Simulation summary

Compound, Symmetry, Method, Result
W2CuSn, R-3m, r2SCAN, net spin moment 0.00 Bohr magnetons per atom
Fe8Ge2Si9, P4/mmm, r2SCAN, volumetric mass density 6.35 g cm⁻³; decomposition energy (negative if stable) 61 meV/atom; E_coh 4.77 eV atom⁻¹; DOS(EF) 0.14 per eV per atom